Simulation summary

| formula | symmetry | system | theory | remark | formation energy [eV] |
|---|---|---|---|---|---|
| Zr₂Ir₃PtSi₄ | P4̄m2, #115 | neutral iridium-site vacancy (5-fold site), supercell size: 40 atoms, reference: pure elements | DFT-r2SCAN | - | 2.7 |
| VWN₂ | P3m1, #156 | neutral tungsten-site vacancy (site 1 of 3), supercell size: 48 atoms, reference: pure elements | DFT-HSE06 | doubtful: it includes the strain energy of another functional's geometry | 0.9 |
| ordered K₀.₅Na₀.₅TaO₃ | Amm2, #38 | neutral sodium-on-potassium antisite, supercell size: 40 atoms, reference: pure elements | DFT-PBEsol | - | 0.3 |
| CdHg₅STe₅ | Cm, #8 | neutral tellurium-on-mercury antisite (site 2 of 5), supercell size: 36 atoms, reference: pure elements | DFT-HSE06 | doubtful: it includes the strain energy of another functional's geometry | 1.8 |
| Hg₂NbF₆ | P3̄1m, #162 | neutral niobium-on-mercury antisite, supercell size: 27 atoms, reference: pure elements | OFR2 | doubtful: it includes the strain energy of another functional's geometry | 2.6 |
| Ag9Al2Sn | P4/mmm | neutral Sn-on-Al antisite, 24-atom cell, from the pure elements | DFT-PBEsol | - | 0.3 |
| Y₆Rh₅Pd | Cmmm, #65 | neutral rhodium-site vacancy (site 2 of 3), supercell size: 36 atoms, reference: pure elements | DFT-PBEsol | - | 1.5 |
| InGa3Al4N8 | P1 | neutral In interstitial, 32-atom cell, from the pure elements | BLYP | doubtful: it includes the strain energy of another functional's geometry | 12.2 |